At the r2SCAN meta-GGA level, orthorhombic Y7Rh2Te2(0 1 3) (space group Imm2, orthorhombic) shows a surface formation energy of 0.87 J/m^2.

According to r2SCAN meta-GGA, tetragonal ThMn2B2C(0 0 1) (space group I4/mmm, tetragonal) has a surface formation energy of 2.28 J/m^2.

According to r2SCAN meta-GGA, cubic CaAl3(2 1 1) (space group Pm-3m, cubic) has a surface formation energy of 0.67 J/m^2.

According to r2SCAN+rVV10, the (102) surface of RbPtGa4Ge2 (space group P4/mmm) (remark: perhaps lowered by a distortion) has a surface formation energy of 0.67 J/m^2.

At the r2SCAN meta-GGA level, rhombohedral Mg6Zn7InTe7Se7(10-11) (space group R3, rhombohedral) (remark: may be polar) shows a surface formation energy of 0.44 J/m^2.

According to r2SCAN+rVV10, cubic Sb4Si3O12(1 0 0) (space group I-43d, cubic) has a surface formation energy of 1.09 J/m^2.

At the r2SCAN meta-GGA level, orthorhombic LaCu4Al(0 1 0) (space group Cmmm, orthorhombic) shows a surface formation energy of 1.28 J/m^2.

According to r2SCAN meta-GGA, the (20-21) surface of NiAs-type NiTe (space group P63/mmc) has a surface formation energy of 0.43 J/m^2.

According to r2SCAN+rVV10, tetragonal LaBiSe(1 1 0) (space group P4/nmm, tetragonal) has a surface formation energy of 0.73 J/m^2.

At the r2SCAN+rVV10 level, a (0 1 0)-oriented surface of sinhalite (MgAlBO4) shows a surface formation energy of 1.71 J/m^2.

According to r2SCAN+rVV10, tetragonal CdZnIn4Se4S4(1 0 1) (space group P-4, tetragonal) (remark: may be polar) has a surface formation energy of 0.62 J/m^2.

At the r2SCAN meta-GGA level, the (011) surface of Sc2SiO5 (space group P-1) shows a surface formation energy of 1.34 J/m^2.

At the r2SCAN meta-GGA level, the (103) surface of Mg8AlSi7As16 (space group P-4) shows a surface formation energy of 0.79 J/m^2.

According to DFT (PBEsol), orthorhombic AlTiCS2(0 2 1) (space group Cmcm, orthorhombic) has a surface formation energy of 0.10 J/m^2.

According to r2SCAN meta-GGA, orthorhombic MgCdZn3O5(1 0 0) (space group Pna21, orthorhombic) has a surface formation energy of 1.08 J/m^2.

According to r2SCAN meta-GGA, hexagonal IrBe3(0001) (space group P63/mmc, hexagonal) has a surface formation energy of 1.70 J/m^2.